* SrF2(111), reaction Sr* + 2 F* + Hdmae(g) → Sr vacancy + SrF(dmae)(g) + HF(g) (dmae = 2-dimethylaminoethoxide) at a top Sr atom (originally bonded to 7 F), 1.29 nm² cell: rev-vdW-DF2//r2SCAN+rVV10 (remark: r2SCAN+rVV10 missed its lab check on which materials etch) overall reaction energy per atom removed 6.51 eV
* solid ScF3 in Pm-3m, etch reaction ScF3(s) + 3 Hdmae(g) → Sc(dmae)3(g) + 3 HF(g) (dmae = 2-dimethylaminoethoxide): RPBE//r2SCAN+rVV10 (remark: only r2SCAN+rVV10 has a lab check's verdict) overall reaction energy per atom removed 3.79 eV
* solid MgCl2 in R-3m, etch reaction MgCl2(s) + 2 Hacnac(g) → Mg(acnac)2(g) + 2 HCl(g) (acnac = 4-iminopent-2-en-2-olate): HSE06-D3(BJ)//r2SCAN+rVV10 (remark: only r2SCAN+rVV10 has a lab check's verdict) overall reaction energy per atom removed 2.30 eV
* amorphous HfOF2, reaction Hf* + 4 F* + 2 HI(g) → Hf vacancy + HfF2I2(g) + 2 HF(g) at a top Hf atom (originally bonded to 6 F), 1.39 nm² cell: rev-vdW-DF2//r2SCAN+rVV10 (remark: r2SCAN+rVV10 missed its lab check on which materials etch; one site of one small amorphous model) overall reaction energy per atom removed 2.98 eV
* BaF2(111) slab, reaction Ba* + 2 F* + Si(CH3)3(OCH3)(g) → Ba vacancy + BaF(OCH3)(g) + SiF(CH3)3(g) at a top Ba atom (originally bonded to 7 F), 1.48 nm² surface cell: r2SCAN+rVV10 (remark: this method missed its lab check on which materials etch) overall reaction energy per atom removed 6.20 eV
* solid PbF2 in Fm-3m, etch reaction PbF2(s) + pyridine(g) → PbF2(py)(g) (py = pyridine): r2SCAN+rVV10 overall reaction energy per atom removed 1.58 eV
* CaF2(111), reaction Ca* + 2 F* + SiI4(g) → Ca vacancy + CaFI(g) + SiFI3(g) at a top Ca atom (originally bonded to 7 F), 1.52 nm² cell: RPBE//r2SCAN+rVV10 (remark: r2SCAN+rVV10 missed its lab check on which materials etch) overall reaction energy per atom removed 3.97 eV
* CoF2(110) slab, reaction Co* + 2 F* + 2 HCl(g) → Co vacancy + CoCl2(g) + 2 HF(g) at a top Co atom (originally bonded to 5 F), 1.25 nm² surface cell: rev-vdW-DF2//r2SCAN+rVV10 (remark: r2SCAN+rVV10 missed its lab check on which materials etch; its electronic state is in doubt) overall reaction energy per atom removed 2.29 eV
* non-crystalline ZrF4, reaction Zr* + 4 F* + HI(g) → Zr vacancy + ZrF3I(g) + HF(g) at a top Zr atom (originally bonded to 6 F), 1.39 nm² surface cell: ωB97M-V//r2SCAN+rVV10 (remark: r2SCAN+rVV10 missed its lab check on which materials etch; one site of one small amorphous model) overall reaction energy per atom removed 3.33 eV
* InF3(01-12), reaction In* + 3 F* + 2 Htfac(g) → In vacancy + InF(tfac)2(g) + 2 HF(g) (tfac = trifluoroacetylacetonate) at a top In atom (originally bonded to 6 F), 1.17 nm² cell: HSE06-D3(BJ)//r2SCAN+rVV10 (remark: r2SCAN+rVV10 missed its lab check on which materials etch) overall reaction energy per atom removed 3.59 eV
* 6-coordinate surface site on α-AlF3(01-12), reaction Al* + 3 F* + H(Me2amd)(g) → Al vacancy + AlF2(Me2amd)(g) + HF(g) (Me2amd = N,N'-dimethylacetamidinate) at a top Al atom (originally bonded to 6 F), 1.92 nm² surface cell: RPBE//r2SCAN+rVV10 (remark: r2SCAN+rVV10 missed its lab check on which materials etch) overall reaction energy per atom removed 3.07 eV
* non-crystalline GaF3, reaction Ga* + 3 F* + PMe3(g) → Ga vacancy + GaF3(PMe3)(g) at a top Ga atom (originally bonded to 5 F), 1.39 nm² surface cell: RPBE//r2SCAN+rVV10 (remark: not checked against measurements; one site of one small amorphous model) overall reaction energy per atom removed 0.30 eV
* HfF4(100) with one added HfF4 unit, reaction Hf* + 4 F* + 4 SiBr4(g) → HfBr4(g) + 4 SiFBr3(g) at the added Hf atom (originally bonded to 6 F), 1.52 nm² surface cell: RPBE//r2SCAN+rVV10 (remark: r2SCAN+rVV10 missed its lab check on which materials etch) overall reaction energy per atom removed -1.02 eV
* fluorinated bixbyite In2O3(111), F areal density 3.4 × 10¹⁴ cm⁻², reaction In* + 3 F* + 2 NH3(g) → In vacancy + InF(NH2)2(g) + 2 HF(g) at a top In atom (originally bonded to 3 O and 3 F), 1.78 nm² surface cell: rev-vdW-DF2//r2SCAN+rVV10 (remark: r2SCAN+rVV10 missed its lab check on which materials etch) overall reaction energy per atom removed 6.30 eV
* YF3(010) with one added YF3 unit, reaction Y* + 3 F* + 3 HCl(g) → YCl3(g) + 3 HF(g) at the added Y atom (originally bonded to 6 F), 1.66 nm² surface cell: rev-vdW-DF2//r2SCAN+rVV10 (remark: r2SCAN+rVV10 missed its lab check on which materials etch) overall reaction energy per atom removed 3.30 eV
* SnF4(001) slab, reaction Sn* + 4 F* + 3 CF3COOH(g) → Sn vacancy + SnF(CF3COO)3(g) + 3 HF(g) at a top Sn atom (originally bonded to 6 F), 1.65 nm² surface cell: r2SCAN+rVV10 (remark: this method missed its lab check on which materials etch) overall reaction energy per atom removed 4.18 eV
* bulk NiO in Fm-3m, etch reaction NiO(s) + 2 HCl(g) + pyridine(g) → NiCl2(py)(g) + H2O(g) (py = pyridine): rev-vdW-DF2//r2SCAN+rVV10 (remark: only r2SCAN+rVV10 has a lab check's verdict) overall reaction energy per atom removed -0.69 eV
* m-HfO2(-111) fluorinated to 18.3 F per nm², reaction Hf* + 4 F* + 2 HBr(g) → Hf vacancy + HfF2Br2(g) + 2 HF(g) at a top Hf atom (originally bonded to 6 F; already out on the surface, 6.3 Å from its lattice site), surface: rebuilt, cell area: 1.31 nm²: r2SCAN+rVV10 (remark: this method missed its lab check on which materials etch; the surface has many rebuilt forms, and lower ones may exist; the surface is metastable, as it has a lower form) overall reaction energy per atom removed 2.96 eV